Simulation summary

crystal; space group; functional; result
tetragonal Hf2ZrPd4Sb4; #121; r2SCAN; "average vibrational frequency of the hafnium atoms 122 1/cm; average vibrational frequency of the zirconium atoms 174 1/cm; average vibrational frequency of the palladium atoms 147 1/cm; average vibrational frequency of the antimony atoms 137 1/cm"
tetragonal cupric oxide; #131; r2SCAN; "average vibrational frequency of the copper atoms 216 1/cm; average vibrational frequency of the oxygen atoms 449 1/cm"
trigonal Pt2Al3; #164; r2SCAN; "average vibrational frequency of the platinum atoms 115 1/cm; average vibrational frequency of the aluminum atoms 277 1/cm"
orthorhombic AgNi2CoF8; #65; r2SCAN+U; "average vibrational frequency of the silver atoms 147 1/cm; average vibrational frequency of the nickel atoms 222 1/cm; average vibrational frequency of the cobalt atoms 232 1/cm; average vibrational frequency of the fluorine atoms 282 1/cm"